Simulation summary

Ir3Rh3Zr2 (Pmmm) | r²SCAN | interband ε2 (0.5 eV) 29 | interband ε2 (0.75 eV) 37 | interband ε2 (1 eV) 48 | interband ε2 (1.25 eV) 48 | interband ε2 (1.5 eV) 32 | interband ε2 (2 eV) 22
Zn4Rh2Ba3 (C2/m) | r²SCAN | nearest neighbours (Rh–Zn) 2.47 Å | nearest neighbours (Ba–Zn) 3.35 Å | nearest neighbours (Ba–Rh) 3.37 Å
V3Te4Se2 (C2/m) | r2SCAN+rVV10 | theoretical band gap 0.00 eV
Ca2AuGa7 (P4mm) | r²SCAN | interband ε2 (3 eV) 20 | interband ε2 (5 eV) 5.6
BaCaRu2O8 (R-3) | r2SCAN shifted to the HSE06 gap | theoretical onset above band gap 0.08 eV | onset of direct absorption at 10 per μm 2.78 eV | direct absorption at 589 nm 0.00 per μm | efficiency of an ideal solar cell 0.5 μm thick by direct absorption 8.2 %
InTm3N (Pm-3m) | r²SCAN | plasma frequency 3.34 eV | rms Fermi velocity 4.94 ×10⁵ m/s | resistivity times mean free path 21.8 ×10⁻¹⁶ Ω m²
CaLaRu2Sn2 (P4mm) | r²SCAN | interband ε2 (3 eV) 8.9 | interband ε2 (5 eV) 7.3
ZnNa2H4 (Pnma) | r²SCAN | distance to the next valence band 0.01 eV